First-principles data

SevenNet-l3i5 (machine-learned potential) predicts that Ag4 Bi1 Sn1 (F-43m) has a formation enthalpy of 0.0 eV atom⁻¹.
LDA predicts that Co1 Ir2 Pt1 (P4mm) (90° magnetic spiral) (remark: doubtful) has an energy referenced to the solution from a parallel initial spin alignment of 40.18 meV per Co atom.